DFT results

formula	symmetry	case	functional	remark	result
Tm2Co2Al	Immm, #71	-	r²SCAN	-	energy liberated by reaction with solid Al 0.89 eV per Al atom; first-stage gravimetric Al uptake capacity 7.2 %
Tb3Al	Pm-3m, #221	-	r²SCAN	the crystal is unstable	energy liberated by reaction with solid Al 1.24 eV per Al atom
Y4Al2O	I4/mmm	-	r²SCAN	the crystal is unstable	energy liberated by reaction with solid Al 2.56 eV per Al atom
Y3MnC3	Cmcm, #63	-	r²SCAN	the crystal is unstable	energy liberated by reaction with solid Al 1.48 eV per Al atom
La4PS3	I4/mmm, #139	-	r²SCAN	-	energy liberated by reaction with solid Al 0.00 eV per Al atom; first-stage gravimetric Al uptake capacity 0.0 %
pyrochlore La2Hf2O7	Fd-3m	-	r²SCAN	-	energy liberated by reaction with solid Al 0.37 eV per Al atom; first-stage gravimetric Al uptake capacity 18.1 %
La2Zr2O7	Fd-3m, #227	-	r²SCAN	-	energy liberated by reaction with solid Al 0.54 eV per Al atom; first-stage gravimetric Al uptake capacity 23.6 %
Sc3Ni2In4	P-6, #174	-	r²SCAN	-	energy liberated by reaction with solid Al 0.73 eV per Al atom; first-stage gravimetric Al uptake capacity 5.1 %
L12 ScAl3	-	-	r²SCAN	-	energy liberated by reaction with solid Al 0.00 eV per Al atom; first-stage gravimetric Al uptake capacity 0.0 %
Y4PuSe5	Immm, #71	-	r²SCAN	-	energy liberated by reaction with solid Al 0.65 eV per Al atom; first-stage gravimetric Al uptake capacity 1.4 %
Fe5Ir3	Cmmm	-	r²SCAN	the crystal is unstable	energy liberated by reaction with solid Al 1.96 eV per Al atom
TbMnSi2	Cmcm, #63	-	r²SCAN	-	energy liberated by reaction with solid Al 0.20 eV per Al atom; first-stage gravimetric Al uptake capacity 20.0 %
AlB2-type ZrB2	P6/mmm	species: Al, start: crystal	r²SCAN	-	energy liberated by reaction with solid Al 0.00 eV per Al atom; first-stage gravimetric Al uptake capacity 0.0 %
Tl2ZrO3	P21/m, #11	-	r²SCAN	the crystal is unstable	energy liberated by reaction with solid Al 5.86 eV per Al atom